Within r2SCAN, Al diffusion along the coincidence interface of Cu(111) with Ti(0001) (commensurate 4:3 supercell, rotated 30°, with Ti strained -0.6%/-0.6%) (remark: this method missed its lab check; an idealized interface) is found to have a migration barrier of the Al_Cu–V_Cu complex in the [-101] direction of 0.93 eV and a migration barrier of the Al_Cu–V_Cu complex in the [1-21] direction of 0.93 eV. Within RPBE, Al diffusion along the Σ13 (510)[001] symmetric tilt grain boundary in fcc Cu (remark: the same calculation in r2SCAN missed its lab check) is found to have a migration barrier of the Al_Cu–V_Cu complex in the [001] direction of 0.61 eV, a migration barrier of the Al_Cu–V_Cu complex in the [1-50] direction of 1.27 eV and a migration energy of the Al interstitial or interstitialcy along [001] of 0.33 eV. Al diffusion along the coincidence interface of Cu(111) with two sheets of 2H-MoS2 (periodic interface cell with 19:12 surface cells, 6.6° between the lattices, MoS2 strain -0.2% × -0.2%) was studied in r²SCAN+rVV10 (remark: the same calculation in r2SCAN missed its lab check; an idealized interface), where its migration barrier of the Al_Cu–V_Cu complex in the [-101] direction equals 1.28 eV and its migration barrier of the Al_Cu–V_Cu complex in the [1-21] direction equals 1.28 eV.